Simulation summary

## bridgmanite (MgSiO3) (space group Pnma)
SG4 results
calculated smallest direct gap: 5.890 eV
experiment: MgSiO3 (enstatite, Pbca): band gap 8.8 eV (300 K, normal-incidence specular reflectance)